DFT results

We ran DFT (PBEsol) on Ti5Te4 (space group I4/m) (-2% uniaxial strain along [110]) and found that its electronic density of states near the Fermi level (within about 0.2 eV) is 0.721 states/eV per atom, its strain energy is 3.234 meV per atom and its σ_uniaxial (tensile > 0) is -2.460 GPa.